{"compound": "BaAl2PbSi", "space_group": "P3m1", "method": "DFT-PBE", "density of states within about 0.4 eV of the Fermi energy [states/eV per atom]": 0.325}